DFT results

We ran r²SCAN on Ca4Pd3Au (P4/mmm) and found that its enthalpy of formation is -0.71 eV atom⁻¹.

When Pd₃Sc₂Si (P6₃/mmc) is calculated with r²SCAN, the enthalpy of formation is -0.88 eV atom⁻¹.

We ran r²SCAN on MoWGe₄ (P4/mmm) and found that its enthalpy of formation is 0.01 eV atom⁻¹.

We ran r2SCAN+rVV10 on Sb₃SBr₇ (Cm) and found that its enthalpy of formation is -0.59 eV atom⁻¹.

We ran r²SCAN on MnCe₂O₂S₂ (C2/m) and found that its enthalpy of formation is -2.68 eV atom⁻¹.

When CaAu2SnSe4 (I222) is calculated with r2SCAN+rVV10, the enthalpy of formation is -0.68 eV atom⁻¹.

We ran r²SCAN on Y₄AsPSe₂ (P2/m) and found that its enthalpy of formation is -2.02 eV atom⁻¹.

When Cu4AuGe (Imma) is calculated with r²SCAN, the enthalpy of formation is 0.04 eV atom⁻¹.

When CoTl₂Cl₂F₂ (C2/m) is calculated with r2SCAN+U+rVV10, the enthalpy of formation is -1.62 eV atom⁻¹.

We ran r²SCAN on Ir₃MnLa₂ (R3̄m) and found that its enthalpy of formation is -0.71 eV atom⁻¹.

When KNiIrBr6 (P312) is calculated with r2SCAN+U+rVV10, the enthalpy of formation is -0.79 eV atom⁻¹.

We ran r²SCAN on Co₂BaGeAs (I4mm) and found that its enthalpy of formation is -0.48 eV atom⁻¹.

When SrWO4 (P21/c) is calculated with r²SCAN, the enthalpy of formation is -2.83 eV atom⁻¹. Experiment gives SrWO4 (I41/a) a formation enthalpy of -393 kcal/mol (298 K).

When Ni3Ru2Ir4 (C2/m) is calculated with r²SCAN, the enthalpy of formation is 0.02 eV atom⁻¹.

When Pd₄LaSr₂Ge₄ (Immm) is calculated with r²SCAN, the enthalpy of formation is -0.84 eV atom⁻¹.

When BaMgGa2 (Pnma) is calculated with r²SCAN, the enthalpy of formation is -0.43 eV atom⁻¹.

When Au₁₇Sc₂ (R3̄m) is calculated with r²SCAN, the enthalpy of formation is -0.11 eV atom⁻¹.

When BaAsN (P-6m2) is calculated with r2SCAN+rVV10, the enthalpy of formation is -0.88 eV atom⁻¹.

When C₅H₉ClN₆O₂ (P2₁) is calculated with r2SCAN+rVV10, the enthalpy of formation is -0.15 eV atom⁻¹.

When MnBiSe₃ (P2₁/m) is calculated with r2SCAN+rVV10, the enthalpy of formation is -0.55 eV atom⁻¹.

When NbNaF₅ (C2/c) is calculated with r²SCAN, the enthalpy of formation is -3.21 eV atom⁻¹.

When zirconium titanate (P2₁2₁2) is calculated with r²SCAN, the enthalpy of formation is -3.48 eV atom⁻¹. In experiments on ZrTiO4 (Pbcn), the formation enthalpy is -2024.1 kJ/mol (298 K).

When Pd₉Mn₂As (P4/mmm) is calculated with r²SCAN, the enthalpy of formation is -0.31 eV atom⁻¹.

We ran r²SCAN on Sn₂Au₄Sb (P2₁/m) and found that its enthalpy of formation is -0.02 eV atom⁻¹.